DFT results

Compound  Symmetry  Case  Theory  Remark  Result  expt.
Ru-Cu-Al compound RuCuAl  F-43m  -  DFT (PBE)  doubtful  shear modulus (Hill average) 12.55 GPa; Young's modulus (Hill average) 36.59 GPa; elastic constant C11 155.5 GPa; elastic constant C12 138.2 GPa; elastic constant C44 16.10 GPa; Poisson's ratio (Hill average) 0.458  -
indium gallium arsenide (In2GaAs3)  P3m1  at the lattice parameters of In2GaSb3  DFT (PBE)  -  shear modulus (Hill average) 19.46 GPa; Young's modulus (Hill average) 40.09 GPa; elastic constant C11 40.36 GPa; elastic constant C12 2.56 GPa; elastic constant C13 -0.94 GPa; elastic constant C33 45.97 GPa  -
Al4TeSe2S  P3m1  -  SevenNet-l3i5+D3(BJ) (machine-learned potential)  -  shear modulus (Hill average) 13.46 GPa; Young's modulus (Hill average) 35.41 GPa; elastic constant C11 74.06 GPa; elastic constant C12 27.02 GPa; elastic constant C13 15.00 GPa; elastic constant C33 41.40 GPa  -
lutetium tantalate  Pmn21  -  SevenNet-l3i5 (machine-learned potential)  -  shear modulus (Hill average) 21.89 GPa; Young's modulus (Hill average) 61.45 GPa; Poisson's ratio (Hill average) 0.404; longitudinal speed of sound in a polycrystal 4.983 km/s; transverse speed of sound in a polycrystal 2.004 km/s; elastic Debye temperature 243.7 K  -
Fe-Co-Ni compound Fe6Co5Ni  Cmmm  -  PET-OMat-S (machine-learned potential)  -  shear modulus (Hill average) 58.69 GPa; Young's modulus (Hill average) 158.0 GPa; Poisson's ratio (Hill average) 0.346; longitudinal speed of sound in a polycrystal 5.483 km/s; transverse speed of sound in a polycrystal 2.660 km/s; elastic Debye temperature 394.4 K  -
Ta2C  Fd-3m  -  PET-OMat-S (machine-learned potential)  doubtful: the cell is unstable against strain in DFT  shear modulus (Hill average) 50.34 GPa; Young's modulus (Hill average) 141.0 GPa; elastic constant C11 259.7 GPa; elastic constant C12 225.6 GPa; elastic constant C44 99.83 GPa  -
platinum copper silicide (Pt3Cu3Si2)  Pmmm  -  PET-OMat-S (machine-learned potential)  -  shear modulus (Hill average) 44.93 GPa; Young's modulus (Hill average) 124.7 GPa  -
indium scandium nitride (In5ScN6)  R3  -  SevenNet-l3i5 (machine-learned potential)  -  shear modulus (Hill average) 46.30 GPa; Young's modulus (Hill average) 123.8 GPa; elastic constant C11 192.7 GPa; elastic constant C12 102.3 GPa; elastic constant C13 87.08 GPa; elastic constant C33 196.3 GPa  -
indium aluminum phosphide (In2AlP3)  I-4m2  at the lattice parameters of In2AlAs3  PET-OMat-S (machine-learned potential)  -  shear modulus (Hill average) 33.16 GPa; Young's modulus (Hill average) 76.23 GPa; elastic constant C11 84.79 GPa; elastic constant C12 4.50 GPa; elastic constant C13 20.04 GPa; elastic constant C33 67.22 GPa  -
In5P3As2  I-4m2  -  DFT (PBE)  -  shear modulus (Hill average) 28.37 GPa; Young's modulus (Hill average) 72.50 GPa; elastic constant C11 98.38 GPa; elastic constant C12 23.24 GPa; elastic constant C13 41.76 GPa; elastic constant C33 79.13 GPa  -
zinc selenide  P63mc  at the lattice parameters of ZnS  DFT (PBEsol)  -  shear modulus (Hill average) 18.24 GPa; Young's modulus (Hill average) 52.15 GPa; elastic constant C11 144.7 GPa; elastic constant C12 121.2 GPa; elastic constant C13 97.52 GPa  unstrained ZnSe (F-43m): shear modulus = 29.1 GPa, Young's modulus = 70 GPa (CVD material)
manganese cobalt copper antimonide (Mn2CoCuSb2)  R3m  -  PET-OMat-S (machine-learned potential)  -  shear modulus (Hill average) 46.04 GPa; Young's modulus (Hill average) 118.7 GPa; elastic constant C11 155.5 GPa; elastic constant C12 67.91 GPa; elastic constant C13 57.93 GPa; elastic constant C33 163.1 GPa  -
InAl3Sb2As2  Amm2  -  MACE-MPA-0 (machine-learned potential)  -  shear modulus (Hill average) 25.13 GPa; Young's modulus (Hill average) 65.22 GPa; Poisson's ratio (Hill average) 0.298; Vickers hardness (empirical estimate) 3.794 GPa; longitudinal speed of sound in a polycrystal 4.459 km/s; transverse speed of sound in a polycrystal 2.392 km/s  -
MgHgTe2  P3m1  -  DFT (PBE)  -  shear modulus (Hill average) 12.15 GPa; Young's modulus (Hill average) 32.57 GPa; elastic constant C11 52.36 GPa; elastic constant C12 28.28 GPa; elastic constant C13 21.48 GPa  -
copper aluminum gallium oxide (Cu2AlGaO4)  P-3m1  -  MACE-MPA-0 (machine-learned potential)  -  shear modulus (Hill average) 64.24 GPa; Young's modulus (Hill average) 168.8 GPa; elastic constant C11 232.9 GPa; elastic constant C12 79.46 GPa; elastic constant C13 86.82 GPa; elastic constant C33 445.0 GPa  -
BiSc3O6  R3  -  SevenNet-0+D3(BJ) (machine-learned potential)  -  shear modulus (Hill average) 59.72 GPa; Young's modulus (Hill average) 157.5 GPa; elastic constant C11 251.1 GPa; elastic constant C12 131.3 GPa; elastic constant C13 97.65 GPa; elastic constant C33 178.3 GPa  -